First-principles data

Crystal; Symmetry; Case; Theory; Remark; Result
HfZrO₄; No. 7; La_Zr-Al_Zr complex, polar orthorhombic phase, Hf and Zr in alternate (001) planes, charge -2, atom: O with 2 Hf at 2.02 to 2.18 Å and 1 Zr at 2.05 Å, 2.9 Å from the defect; r²SCAN ΔSCF; such values missed their lab check; "core-level O 1s binding-energy shift (relative to the same site in the perfect crystal) -1.06 eV; core-level O 1s binding-energy shift (relative to the mean over O's sites in the perfect crystal) -0.85 eV; initial-state part of the O 1s shift (relative to the same site in the perfect crystal) -1.06 eV; final-state (screening) part of the O 1s shift (relative to the same site in the perfect crystal) 0.00 eV"
La-doped HfO2/SiO2 on Si(001); -; "O atom (bonded to 1 Si at 1.59 Å and 1 La at 2.25 Å with an angle of 143°; 3.7 Å from the defect's centre; 0.6 Å into the amorphous SiO2 from the SiO2/HfO2 interface nearest the channel's upper face) at an O vacancy with added H (charge +1; at the SiO2/HfO2 interface nearest the channel's upper face) in a stack"; r²SCAN ΔSCF on HSE06 geometries; "atoms' shifts narrowly missed their lab check; one small model of the interface; includes a wider rearrangement of the stack; atoms move off their sites"; core-level O 1s binding-energy shift (relative to the same atom without the defect) -2.03 eV
HfO₂/GaN(0001) interface; -; "O atom (bonded to 3 Hf at 2.05 to 2.14 Å; 3.0 Å from the defect's centre; 1.5 Å into the amorphous HfO2 from the interface at the N face (000-1) of GaN) at an N dangling bond (backed by three Ga) (charge -1; 1.1 Å into the GaN from the interface at the N face (000-1) of GaN) in a stack"; r²SCAN ΔSCF on HSE06 geometries; "atoms' shifts narrowly missed their lab check; one small model of the interface"; core-level O 1s binding-energy shift (relative to the same atom without the defect) -0.16 eV
amorphous HfO2 on amorphous In2O3; -; "O atom (bonded to 1 N at 1.38 Å, 1 Hf at 2.16 Å and 1 In at 2.32 Å; bonded to the added N; 0.9 Å into the amorphous In2O3 from the interface) at an O vacancy with added N (charge +4; spin moment 1 μB; 0.3 Å into the amorphous In2O3 from the interface) in a stack"; HSE06 ΔSCF; "atoms' shifts narrowly missed their lab check; one small model of the interface; the mean of any spin-split line; includes a wider rearrangement of the stack; atoms move off their sites"; core-level O 1s binding-energy shift (relative to the same atom without the defect) 3.40 eV
SiO₂ on (11̄00) 4H-SiC; -; "O atom (bonded to 1 C at 1.26 Å and 1 Si at 1.74 Å with an angle of 134°; bonded to the added C; 1.2 Å into the amorphous SiO2 from the interface) at interstitial C (charge 0; 1.1 Å into the amorphous SiO2 from the interface) in a stack"; HSE06 ΔSCF; "atoms' shifts narrowly missed their lab check; one small model of the interface"; core-level O 1s binding-energy shift (relative to the mean line inside the amorphous SiO2 without the defect) 1.25 eV
wurtzite ZnO; P63mc; In on Zn's site next to Li on Zn's site, charge 0, atom: O with 2 Zn at 1.96 Å, 1 Li at 2.00 Å and 1 In at 2.02 Å, 2.0 Å from the defect; r²SCAN ΔSCF; such values missed their lab check; "core-level O 1s binding-energy shift (relative to the perfect crystal) -0.10 eV; initial-state part of the O 1s shift (relative to the perfect crystal) -0.11 eV; final-state (screening) part of the O 1s shift (relative to the perfect crystal) 0.01 eV"
α-cristobalite SiO₂(101) surface with 4.9 single silanol groups per nm²; -; "O atom (in CH3AlClO3; bonded to H and O; accepting an H bond from O, donating an H bond to O) of the adsorbed product of the step O-AlMeCl* + O3 → O-AlCl(CH2-OOOH)* (earlier: AlMe2Cl monomer binds at O-H and loses Me as CH4), surface coverage 0.61 nm⁻²"; r²SCAN ΔSCF on r²SCAN+rVV10 geometries; "not checked against measurements; the product may have lower forms; less sure, as electrons probably drifted into a level that the hole pulls down"; "core-level O 1s binding-energy shift (relative to O bonded to O in gaseous O3) -2.30 eV; final-state (screening) part of the O 1s shift (relative to O bonded to O in gaseous O3) -1.86 eV"
amorphous In-Ga-Zn-O (In:Ga:Zn = 2:3:1); -; "O atom (neighbours Ga at 1.87 Å (which has 4 O), Ga at 1.88 Å (4 O), In at 2.09 Å (4 O); 3.1 Å from the defect) at an O vacancy holding one H (charge +1; as H on metal; the missing O was bonded to 2 In and 2 Ga; nearest metals Ga at 1.9 Å, Ga at 2.4 Å, In at 2.4 Å, In at 2.8 Å and In at 3.4 Å)"; LAK ΔSCF on r²SCAN geometries; "not checked against measurements; a learned potential made the glass; without the cell's charged background, about 0.2 eV higher per unit of positive charge"; core-level O 1s binding-energy shift (relative to its element's mean in the defect-free film) 0.47 eV
hexagonal La₂O₃; No. 164; Hᵢ-Y_La complex, charge -1, atom: O with 1 Y at 2.35 Å and 3 La at 2.35 to 2.39 Å, 2.4 Å from the defect; PBEsol ΔSCF on r²SCAN geometries; such values missed their lab check; "core-level O 1s binding-energy shift (relative to the same site in the perfect crystal) -0.13 eV; core-level O 1s binding-energy shift (relative to the mean over O's sites in the perfect crystal) 0.00 eV"
clean (101̄0)-oriented GaN surface; -; "O atom (in C4H10AlO; bonded to C and Al, and to Ga of the surface) of reacted AlMe2(OiPr) (split into C4H10AlO (on Ga and N) and CH3 (on Ga)), surface coverage 1.01 nm⁻²"; r²SCAN ΔSCF on r²SCAN+rVV10 geometries; "not checked against measurements; other products may be lower"; "core-level O 1s binding-energy shift (relative to O bonded to C and Al in gaseous AlMe2(OiPr)) 0.19 eV; initial-state part of the O 1s shift (relative to O bonded to C and Al in gaseous AlMe2(OiPr)) 1.95 eV; final-state (screening) part of the O 1s shift (relative to O bonded to C and Al in gaseous AlMe2(OiPr)) -1.76 eV"
alpha-Al2O3; R-3c; Zn on Al's site next to Zr on Al's site, charge 0, atom: O with 2 Al at 1.84 Å, 1 Zr at 2.07 Å and 1 Zn at 2.30 Å, 2.1 Å from the defect; HSE06 ΔSCF on r²SCAN geometries; such values missed their lab check; core-level O 1s binding-energy shift (relative to the perfect crystal) -0.43 eV
amorphous oxide of In and Zn in the atomic ratio 1:3; -; "O atom (of a hydroxyl; neighbours Zn at 2.04 Å (which has 4 O), Zn at 2.14 Å (5 O), In at 2.21 Å (6 O); H at 1.015 Å; 1.01 Å from the defect) at interstitial H (charge -1; as a hydroxyl; nearest metals Zn at 2.3 Å, Zn at 2.5 Å, Zn at 2.7 Å, In at 2.7 Å and In at 2.7 Å)"; HSE06 ΔSCF on r²SCAN geometries; "a learned potential made the glass; it may ionize in a larger cell; metals trap two of the electrons, and in HSE06 such forms are almost never as stable as charge +1; without the cell's charged background, about 0.2 eV higher per unit of positive charge"; core-level O 1s binding-energy shift (relative to its element's mean in the defect-free film) 0.84 eV